1. Sc4Al3 (P6/mmm): r²SCAN heat of formation -0.34 eV per atom
2. rhombohedral Y<sub>2</sub>RuAl<sub>3</sub> (R-3m): r²SCAN avg. Bader vol. (Y) 16.0 Å³, avg. Bader vol. (Ru) 29.2 Å³, avg. Bader vol. (Al) 17.9 Å³
3. tetragonal ZnIrNbO<sub>6</sub> (P4<sub>2</sub>nm): r²SCAN magnetic moment 0.00 μB/atom
4. monoclinic MgPd<sub>2</sub>Ga<sub>8</sub> (C2/m): r²SCAN ω<sub>p</sub> 4.99 eV, RMS Fermi velocity 7.07 ×10⁵ m/s, ρ<sub>0</sub> × λ 15.1 ×10⁻¹⁶ Ω m², min. plasma freq. 4.06 eV, plasma frequency along the direction where it is highest 5.81 eV, product of resistivity and electron mean free path along the most favourable axis 11.1 ×10⁻¹⁶ Ω m²
5. orthorhombic Y<sub>2</sub>ScCu (Pnma): r²SCAN Y 4d orbital occupancy per atom 2.2, occupied Y 4d band center relative to the Fermi level -1.26 eV, Sc 3d orbital occupancy per atom 1.7, occupied Sc 3d band center relative to the Fermi level -1.01 eV, Cu 3d orbital occupancy per atom 9.6, occupied Cu 3d band center relative to the Fermi level -3.39 eV
6. tetragonal Mg<sub>3</sub>MnTe<sub>4</sub> (P-4m2): r²SCAN+rVV10 Mn 3d orbital occupancy per atom 5.4, centroid of the occupied Mn 3d PDOS (E<sub>VBM</sub> = 0) -2.50 eV, Te 5s orbital occupancy per atom 1.8, centroid of the occupied Te 5s PDOS (E<sub>VBM</sub> = 0) -10.08 eV, Te 5p orbital occupancy per atom 5.3, centroid of the occupied Te 5p PDOS (E<sub>VBM</sub> = 0) -1.61 eV
7. rhombohedral Ag<sub>6</sub>ZnF<sub>12</sub> (R-3): r²SCAN saturation magnetic polarisation J<sub>s</sub> 0.17 T, P(E<sub>F</sub>) -100 %
8. monoclinic HfZrTiNi<sub>2</sub>Pd<sub>2</sub>As<sub>4</sub> (Pm): r²SCAN Hf 5d orbital occupancy per atom 3.1, occupied Hf 5d band center relative to the Fermi level -3.37 eV, Zr 4d orbital occupancy per atom 3.1, occupied Zr 4d band center relative to the Fermi level -2.99 eV, Ti 3d orbital occupancy per atom 2.9, occupied Ti 3d band center relative to the Fermi level -2.35 eV